Calculated properties

## CsVAs₂O₇ [#5], +4.5% biaxial strain in the (010) plane
DFT-HSE06 results
net moment: 0.18 μB/atom

## HfFeNi₆ [#123], +2% uniaxial strain along [001]
OFR2 results
net moment: 0.61 μB/atom

## Sn2MnTe4 [C2/m], spins 120° spiral
DFT (LDA) results
net moment: 0.00 μB/atom

## Ir5Co [Amm2], spins parallel
BLYP results
net moment: 0.35 μB/atom

## FeIn4 [Im-3m], spins parallel
DFT-r2SCAN results
net moment: 0.40 μB/atom

## MnFeCoNi₉ [#99]
DFT-r2SCAN results
net moment: 1.23 μB/atom

## CrNi₅ [#65]
DFT (LDA) results
net moment: 0.14 μB/atom

## Co4PdFe [Pmm2]
LAK results
net moment: 1.78 μB/atom

## NaMnAsO₄ [#82], spins up-up-down
DFT-HSE06 results
net moment: 0.24 μB/atom

## TaVSi₆C₈ [#6], +1.5% uniaxial strain along [100]
DFT-r2SCAN results
net moment: 0.07 μB/atom

## MnPt₃Ni₄ [#123], +0.5% biaxial strain in the (001) plane
DFT (LDA) results
remark: not the ground state
net moment: 0.59 μB/atom

## CuAu-I-type PtMn, +3% biaxial strain in the (100) plane, other dimensions held
MS-PBEl results
net moment: 0.00 μB/atom